LDA predicts that Al4BiLa3O12 (space group Im-3m, No. 229) (remark: doubtful: it includes the strain energy of another functional's geometry) has an energy of mixing from LaAlO3 and BiAlO3 in the Pm-3m structure of -2.714 meV/atom.